[GAM] Cd₅S₂Te₃ [Imm2] (remark: doubtful: it includes the strain energy of another functional's geometry): formation energy = -0.40 eV per atom
[r2SCAN+D3(BJ)] LaYO3 [P-6m2], Cl substituting for O, 1 in 18: substitution energy = 3.06 eV
[HSE] (001) TiPd₄ surface [I4/m], 7.7-Å-thick slab: calculated band gap = 0.00 eV
[r²SCAN] Sn₅Ge₇ [Cm], Tl incorporated on the Sn sublattice (site 2 of 5), site fraction 1/10: density of states within about 0.4 eV of the Fermi level = 0.146 states/eV per atom